{"formula": "orthorhombic CuGeO3", "case": "Pt-for-Cu substitution (PtCu), 1 out of 6", "xc": "TM", "remark": "not the ground state; doubtful: it includes the strain energy of another functional's geometry", "substitution energy E_sub [eV]": 1.30}
{"formula": "Ga2CuSc", "sg": "Cmcm", "case": "Pt-for-Cu substitution (PtCu), 1 out of 8", "xc": "DFT-PBEsol", "substitution energy E_sub [eV]": -1.61}
{"formula": "Zr4BN2", "sg": "P21/m", "case": "P-for-N substitution (PN), 1 out of 8", "xc": "PET-OMat-S (machine-learned potential)", "substitution energy E_sub [eV]": 1.94}
{"formula": "Cr2W2CN3", "sg": "P-6m2", "case": "B-for-C substitution (BC), 1 out of 4", "xc": "DFT-PBEsol", "substitution energy E_sub [eV]": -0.24}